With MACE-MPA-0 (machine-learned potential), we obtain for Pb7S5SeTe (space group R3m) a ΔH_f of -0.52 eV atom⁻¹.
Calculations on Ca₃SnF₂ (space group Cmcm) with r2SCAN meta-GGA yield an a-axis length of 8.975 angstrom, a lattice parameter b of 11.61 angstrom, a lattice parameter c of 5.263 angstrom, a calculated density of 3.353 g/cm3, a nearest-neighbor distance averaged over all atoms of 2.456 angstrom and a shortest F nearest-neighbour distance of 2.276 angstrom.
Calculations on Sc₂AuCu (space group Fm-3m) with SevenNet-l3i5 (machine-learned potential) yield a lowest q = 0 optical phonon frequency ν_opt (minus sign if imaginary) of 23.41 cm-1.
With DFT-LDA, we obtain for CaGaH₅ (space group P2₁) (+2% equibiaxial strain in (001)) a calculated direct band gap of 2.315 eV.
Calculations on In₃Al₂As₃Bi₂ (space group R3m) with DFT (PBEsol) yield a calculated electronic band gap of 0.00 eV.
Calculations on Cu₃AsS₂Se₂ (space group C2) with r2SCAN meta-GGA yield an electronic density of states near the Fermi level (within about 0.2 eV) of 0.166 states/eV per atom.
Calculations on ScGaAl₂N₄ (space group P2/m) with PET-OMAD-S (machine-learned potential) yield a lowest q = 0 optical phonon frequency ν_opt (minus sign if imaginary) of 155.4 cm-1, a direction-averaged lattice contribution to the thermal conductivity at 300 K of 10.06 W/m·K and an average lattice thermal conductivity of the isotopically pure crystal at 300 K of 10.09 W/m·K.
Calculations on BiInSe₃ (space group R3m) with vdW-DF2 yield a ΔH_f of -0.45 eV atom⁻¹.
Calculations on Ba₂LaPdO₆ (space group Fm-3m) with r2SCAN meta-GGA yield an electronic density of states near the Fermi level (within about 0.2 eV) of 0.873 states/eV per atom.
Calculations on BaCaGe₂O₆ (space group Fm-3m) (using the BaSrGe₂O₆ cell parameters) with DFT (PBEsol) (remark: without LO-TO splitting) yield a highest Γ-point phonon frequency of 731 cm-1.
Calculations on CsKS (space group P4₂/mmc) (using the CsRbS cell parameters) with AM05 yield a calculated electronic band gap of 1.84 eV.
With HSE06 hybrid DFT, we obtain for CdRhNiPb (space group F-43m) a calculated electronic band gap of 0.00 eV.
Calculations on Bi2S3 (space group R-3c) (-0.8% uniaxial strain along [0001]) with SevenNet-0 (machine-learned potential) yield an E_strain of 0.127 meV per atom and a uniaxial stress (tension positive) of -0.176 GPa.
Calculations on Hg₆S₂Te₃Se (space group P1) with DFT (PBEsol) yield a v_t (polycrystal) of 1.329 km s⁻¹ and an elastic Debye temperature θ_D of 143.1 K.
With MACE-MPA-0 (machine-learned potential), we obtain for Ba2Ca2As2O (space group I4/mmm) a lowest q = 0 optical phonon frequency ν_opt (minus sign if imaginary) of 62.58 cm-1.
Calculations on Hf2Pd2LiAg (space group Amm2) with DFT (PBEsol) yield a lowest q = 0 optical phonon frequency ν_opt (minus sign if imaginary) of 17.64 cm-1.